crystal	space group	functional	volume [Å^3/atom]
Mo4Cr	P-1	HSEsol	14.4